First-principles data

## Cd₂S₂SeZn in #8, Al at the Zn position, 1 of 5 replaced
DFT-LDA results
calculated widest gap near the Fermi level: 1.032 eV
calculated gap between filled and empty levels: 0.000 eV

## TaSi3C4 in Amm2, neutral Si vacancy (site 1 of 2), 32-atom cell
r2SCAN meta-GGA results
remark: doubtful: the average over energy may be far from the value at the Fermi level itself, and can even change the other way
density of states within about 0.4 eV of the Fermi level: 0.080 states/eV per atom